An iron-for-carbon substitution in 4H-silicon carbide (4H structure, C(k) site, charge state 0, Fe off-site as in an interstitial–vacancy complex, 1E20 defects/cc, temperature 300 K, single-mode RTA) was studied in HSE06 (partly with r²SCAN force constants) + T-matrix and Boltzmann transport (remark: the same calculation in r2SCAN missed its lab check; from a small supercell, whose images affect the defect strongly), where its frequency at which the cumulative κL reaches 50% of its total equals 2.4 THz and its phonon MFP Λ at κ_cum/κL = 50% equals 2100 nm.